First-principles data

Q: What does HSE06-D3(BJ)//r2SCAN+rVV10 give for the reaction N-H* + N-SiH2(NHtBu)* → (N)2SiH2* + tBuNH2 (later ligand exchange; following N-H* + SiH2(NHtBu)2 → N-SiH2(NHtBu)* + tBuNH2; the grafted Si is bonded to one NH of the surface) on β-Si3N4(0001) bearing 6.0 NH2 groups and 6.0 NH groups per nm² (1.50 nm² supercell) (remark: r2SCAN+rVV10 missed its lab check on barriers)?
A: The energy barrier is 1.97 eV and the backward barrier from the adsorbed products is 1.68 eV.

Task: estimate the r2SCAN+rVV10 result for the reaction SnCl4 → SnCl3* + Cl* (opening one of the surface's Si-O bonds) on dried amorphous SiO2, with strained, exposed Si and 1.4 free OH per nm² (1.45 nm² cell) (remark: this method missed its lab check on barriers; an unconfirmed saddle; one patch of a glass that a learned potential made; the slab has a lower form).
Answer: activation barrier from the adsorbed state 0.61 eV and transition-state level, with the zero of energy at the separated reactants -0.28 eV

Task: estimate the r2SCAN+rVV10 result for the reaction Hthd → thd* + H* (by O-H scission; Hthd = 2,2,6,6-tetramethyl-3,5-heptanedione (enol)) on amorphous HfO2 with 6.7 OH per nm² (2.39 nm² cell) (remark: this method missed its lab check on barriers; a lower path may exist; an unconfirmed saddle; one patch of a glass that a learned potential made; other bonds change too).
Answer: activation barrier from the adsorbed state 0.00 eV and transition-state level, with the zero of energy at the separated reactants -1.70 eV

Task: estimate the r2SCAN+rVV10 result for the etch step (*Si)2(*SiH)SiCl + H2O(g) → (*Si)2SiCl(OH) + *SiH2 (H2O breaking the Si-Si dimer bond) on silicon (100) surface in the 2×1 reconstruction with one hydrogen atom at each end of every dimer (cell area 1.18 nm²) (remark: this method missed its lab check on barriers).
Answer: activation energy from the adsorbed state 1.34 eV, transition-state energy minus the sum of the isolated reactant energies 1.08 eV, activation energy of the reverse reaction 1.98 eV and largest energy rise from any state to a later one on the reaction profile (overall barrier) 1.34 eV